Within r2SCAN+U shifted to the HSE06 gap, Cs3F7Mo (P4/mbm) is found to have a calculated offset of the absorption onset above the band gap of 3.20 eV, a direct absorption edge (α = 10 μm⁻¹) of 6.05 eV, a direct absorption coefficient at 589 nm of 0.00 per μm and a limiting efficiency of a 0.5-micrometre-thick solar cell based on the direct absorption spectrum of 0.1 %.